Ca2 S9 Sc6 (P-31m, trigonal) was studied in r2SCAN+rVV10, where its shear modulus G equals 53 GPa and its Young's modulus equals 131 GPa.
Within DFT (r2SCAN), Sn8Si4TeSe5S10 (P1) is found to have a shear modulus G of 9 GPa and a Young's modulus of 23 GPa.
Within r2SCAN+rVV10, calcite-type MgCO3 is found to have a shear modulus G of 74 GPa and a Young's modulus of 185 GPa. In experiments on it, the shear modulus is 68 GPa (magnesite, single crystal, 298 K, isotropic average) and the Young's modulus is 169.7 GPa (magnesite).
Within DFT (r2SCAN), Cu1 Hg3 Pd5 (C2/m, monoclinic) is found to have a shear modulus G of 37 GPa and a Young's modulus of 103 GPa.
I3 K1 Sr1 (R3c, rhombohedral) was studied in DFT (r2SCAN), where its shear modulus G equals 5 GPa and its Young's modulus equals 13 GPa.
Within DFT (r2SCAN), FeZnGaGe (P42nm) is found to have a shear modulus G of 67 GPa and a Young's modulus of 161 GPa.
Bi2 Cr1 Fe1 O6 (Pc, monoclinic) was studied in r2SCAN+U, where its shear modulus G equals 70 GPa and its Young's modulus equals 176 GPa.
Within r2SCAN+U, BiCuO2 (P21/m) is found to have a shear modulus G of 22 GPa and a Young's modulus of 57 GPa.
Ag1 Cs1 (Fm-3m, cubic) was studied in r2SCAN+rVV10, where its shear modulus G equals 3 GPa and its Young's modulus equals 8 GPa.
Within DFT (r2SCAN), ordered ScTa0.1Nb0.9O4 (P2, monoclinic) is found to have a shear modulus G of 70 GPa and a Young's modulus of 186 GPa.
Within DFT (r2SCAN), Pd4 Si1 (Cmmm, orthorhombic) is found to have a shear modulus G of 57 GPa and a Young's modulus of 154 GPa. In the lab, Pd4 Si1 (amorphous) shows a shear modulus of 35.5 GPa (293 K) and a Young's modulus of 88 GPa.
Mn2 Si1 (P6_3/mmc, hexagonal) was studied in DFT (r2SCAN), where its shear modulus G equals 82 GPa and its Young's modulus equals 210 GPa.
ordered BeSn0.5Si0.5P2 (P-4m2, tetragonal) was studied in DFT (r2SCAN), where its shear modulus G equals 64 GPa and its Young's modulus equals 155 GPa.
rock salt TaC (Fm-3m, cubic) was studied in r2SCAN+rVV10, where its shear modulus G equals 236 GPa and its Young's modulus equals 576 GPa. As measured, TaC (Fm-3m) has a shear modulus of 221 GPa and a Young's modulus of 540 GPa.
Within DFT (r2SCAN), YThB5 (Pnma) is found to have a shear modulus G of 113 GPa and a Young's modulus of 266 GPa.
Mg1 Mo1 O6 Pb2 (Pnma, orthorhombic) was studied in r2SCAN+U, where its shear modulus G equals 54 GPa and its Young's modulus equals 136 GPa.
fluorite-type PtGa2 (Fm-3m) was studied in DFT (r2SCAN), where its shear modulus G equals 23 GPa and its Young's modulus equals 66 GPa.
Hf4N (Pm-3m) was studied in DFT (r2SCAN), where its shear modulus G equals 86 GPa and its Young's modulus equals 218 GPa.
Cs1 Cu3 Se3 (Pm-3n, cubic) was studied in DFT (r2SCAN), where its shear modulus G equals 19 GPa and its Young's modulus equals 51 GPa.
As1 Sb1 Se1 Te2 (P3m1, trigonal) was studied in r2SCAN+rVV10, where its shear modulus G equals 18 GPa and its Young's modulus equals 47 GPa.
Within r2SCAN+rVV10, Cl2 Zr1 (P6_3/mmc, hexagonal) is found to have a shear modulus G of 24 GPa and a Young's modulus of 60 GPa.
Bi4 Ge1 Pb5 Sn1 Te13 (P1, triclinic) was studied in DFT (r2SCAN), where its shear modulus G equals 19 GPa and its Young's modulus equals 45 GPa.
Co2 In1 Nb2 Sb1 (P-4m2, tetragonal) was studied in r2SCAN+rVV10, where its shear modulus G equals 84 GPa and its Young's modulus equals 217 GPa.
K2 S3 Sn2 (I2_13, cubic) was studied in r2SCAN+rVV10, where its shear modulus G equals 4 GPa and its Young's modulus equals 11 GPa.
ordered Nb3Sn0.25Ge0.75 (R-3c, rhombohedral) was studied in DFT (r2SCAN), where its shear modulus G equals 50 GPa and its Young's modulus equals 138 GPa.
Ge2 K2 O3 (I2_13, cubic) was studied in DFT (r2SCAN), where its shear modulus G equals 21 GPa and its Young's modulus equals 52 GPa.
wurtzite-kesterite Ag2ZnSiS4 was studied in DFT (r2SCAN), where its shear modulus G equals 20 GPa and its Young's modulus equals 56 GPa.
Within r2SCAN+rVV10, Ca1 Co2 Ni1 O6 (Cmcm, orthorhombic) is found to have a shear modulus G of 70 GPa and a Young's modulus of 178 GPa.
Ga16 N18 O2 Zn5 (Cm, monoclinic) was studied in DFT (r2SCAN), where its shear modulus G equals 34 GPa and its Young's modulus equals 91 GPa.
Cu7 Ni2 Te12 (P-31m, trigonal) was studied in r2SCAN+rVV10, where its shear modulus G equals 24 GPa and its Young's modulus equals 65 GPa.
Within DFT (r2SCAN), Ca1 N3 Ta1 Zn1 (Cc, monoclinic) is found to have a shear modulus G of 45 GPa and a Young's modulus of 120 GPa.
Within DFT (r2SCAN), Ca2 Cu1 P3 Zn2 (P6_3/mmc, hexagonal) is found to have a shear modulus G of 53 GPa and a Young's modulus of 129 GPa.